DFT results

## NaAuC2 (P4/mmm), +2% biaxial strain in the (001) plane
HSE06 results
a-axis length: 3.869 Å
lattice parameter c: 5.208 Å
calculated density: 5.196 g/cc
mean nearest-neighbor separation: 1.815 Å
d_min(Au–first shell): 1.986 Å
maximum distance from Au to its first-shell neighbors: 1.986 Å